First-principles data

Formula	System	Method	Remark	Passivation reaction energy referenced to molecular H2 (E_F at Si mid-gap, negative = exothermic) [eV]
a Si dangling bond (backed by two Si and one O) with added H near the interface of SiO2 on Si(001) under 1.5% biaxial tension	0.8 Å into the Si from interface 2	HSE06 hybrid DFT	one site in one model; a lower structure may be missing; this method missed its lab check	-1.09